Calculated properties

compound	functional	interatomic distance from bismuth to the carbon atom of the leaving ligand in the reactant [angstrom]	total Wiberg-Mayer bond index to the leaving ligand	relaxed force constant (1/compliance constant) of the scissile bond [N/m]	Bader fragment charge of the leaving ligand before dissociation [e]	electronic bond dissociation energy without fragment relaxation [kJ mol⁻¹]
the gas-phase reaction BiMe2(CF3) → BiMe2 + CF3	PBE0-D3(BJ)	2.311	0.81	168	-0.45	248
gas-phase reaction Bi(nPr)3 → Bi(nPr)2 + nPr	PBE0-D3(BJ)	2.268	0.92	170	-0.30	252
gas-phase reaction BiH2(CF3) → BiH2 + CF3	PBE0-D3(BJ)	2.310	0.85	168	-0.41	226
gas-phase reaction BiMe2 → BiMe + Me	PBE0-D3(BJ)	2.254	0.97	180	-0.31	242